PW91 gives Ag2TaNbO6 (R-3) (remark: doubtful: it includes the strain energy of another functional's geometry) a ΔH_f of -1.95 eV/atom.
rev-vdW-DF2 predicts that ZrSnCl6 (P-31m) has a ΔH_f of -1.62 eV/atom.
DFT (PBE) gives Cu2AlGaO4 (P-3m1) a ΔH_f of -1.69 eV/atom.
PET-OMAD-S (machine-learned potential) gives Cu2Cl3 (R-3c) a ΔH_f of -0.50 eV/atom.
DFT (PBE) predicts that SiC (Pmm2) has a ΔH_f of 0.47 eV/atom. As measured, SiC (cubic, beta, F-43m) has a formation enthalpy of -65.3 kJ/mol, or -0.338 eV/atom (298.15 K).
r2SCAN meta-GGA predicts that Zr2N2O (P21/m) (started as P-1) has a ΔH_f of -2.31 eV/atom.
MACE-MPA-0 (machine-learned potential) gives Ti2Si3C3Sn2 (R3m) a ΔH_f of 0.24 eV/atom.
DFT (PBEsol) gives BeCd2HgSe4 (Pmm2) a ΔH_f of -0.48 eV/atom.
SevenNet-0 (machine-learned potential) predicts that Nb2Re2Se7Te (Pm) (remark: doubtful: it includes the strain energy of another functional's geometry) has a ΔH_f of -0.52 eV/atom.
DFT (PBEsol) predicts that B2NAs (R3m) has a ΔH_f of 0.06 eV/atom.
PET-OMat-S (machine-learned potential) gives Ti3Cu3Ga2B (Amm2) a ΔH_f of -0.16 eV/atom.
r2SCAN meta-GGA predicts that Li3TaO4 (I4/mmm) (remark: doubtful: it includes the strain energy of another functional's geometry) has a ΔH_f of -2.70 eV/atom.
revTPSS predicts that Ru3Pt (Imm2) (remark: doubtful: it includes the strain energy of another functional's geometry) has a ΔH_f of 0.06 eV/atom.
DFT (PBE) predicts that HfCo4Cd8 (I4/mmm) has a ΔH_f of 0.22 eV/atom.
DFT-LDA predicts that HfSiN2O (Cm) (remark: doubtful: it includes the strain energy of another functional's geometry) has a ΔH_f of -2.09 eV/atom.
PET-MAD-S 1.6 (machine-learned potential) predicts that CdCu2 (I4/mmm) has a ΔH_f of 0.05 eV/atom. When CdCu2 (MgZn2 type (C14), P63/mmc) is measured, the formation enthalpy is -6.4 kJ/mol (298 K).
PET-MAD-S 1.6+D3(BJ) (machine-learned potential) predicts that an isolated sheet of Mg3Pb2SiCl18 has a ΔH_f of -1.42 eV/atom.
MACE-MPA-0 (machine-learned potential) predicts that Na2SnCPO7 (P2_1/m) has a ΔH_f of -2.00 eV/atom.
r²SCAN+rVV10 predicts that YFe2B2 (I4/mmm) (remark: doubtful: it includes the strain energy of another functional's geometry) has a ΔH_f of -0.33 eV/atom.
DFT (PBEsol) gives InSbAlAs3 (Imm2) a ΔH_f of 0.01 eV/atom.
DFT-LDA predicts that NiRu3Si8 (Pm-3m) has a ΔH_f of -0.36 eV/atom.
DFT (PBE) gives BaAl2HfO6 (R32) (remark: doubtful: it includes the strain energy of another functional's geometry) a ΔH_f of -2.79 eV/atom.
DFT (PBEsol) predicts that Cu2InAlO4 (P-3m1) has a ΔH_f of -1.57 eV/atom.
PET-MAD-S 1.6 (machine-learned potential) predicts that Sc3TiN4 (Pm-3m) has a ΔH_f of -2.15 eV/atom.
PET-MAD-S 1.6+D3(BJ) (machine-learned potential) predicts that CdZn3S3Se (P3m1) has a ΔH_f of -0.94 eV/atom.
DFT-LDA gives Mo3ReS4Se4 (P3m1) (remark: doubtful: it includes the strain energy of another functional's geometry) a ΔH_f of -0.75 eV/atom.
PW91 predicts that Ti2P4Se (P-6m2) has a ΔH_f of -0.12 eV/atom.
MACE-MPA-0 (machine-learned potential) predicts that Ni2AgCu3 (Pm) has a ΔH_f of 0.11 eV/atom.
DFT (PBE) gives Li2AuNbO4 (P-6m2) (remark: doubtful: it includes the strain energy of another functional's geometry) a ΔH_f of -1.54 eV/atom.
DFT (PBE) gives AuRuC2O6 (R-3) (remark: doubtful: it includes the strain energy of another functional's geometry) a ΔH_f of -0.76 eV/atom.
r2SCAN meta-GGA predicts that Ag4OS (P-43m) has a ΔH_f of -0.14 eV/atom.
DFT (PBEsol) predicts that SrHfCu8Ge2 (Cmmm) has a ΔH_f of -0.13 eV/atom.